Cs₂CdF₄ (I4/mmm) by DFT (LDA) (remark: doubtful: it includes the strain energy of another functional's geometry) => formation energy per atom -2.7 eV/atom
Np₂Pt₂Tl (P4/mbm) by DFT-r2SCAN (remark: not the ground state; doubtful: it includes the strain energy of another functional's geometry) => formation energy per atom -0.7 eV/atom